{"formula": "Y6Mn14Fe9", "sg": "Fm-3m", "xc": "DFT-PBE", "average volume per atom [A^3/atom]": 15}
{"formula": "TiSi", "sg": "Cmmm", "case": "+1.6% biaxial strain in the (010) plane", "xc": "DFT-PBE", "average volume per atom [A^3/atom]": 15}